Calculated properties

When C9H6FeO8 (P-1) (at 1 GPa) is calculated with HSE06+D3(BJ), the calculated minimum direct energy gap is 3.688 eV.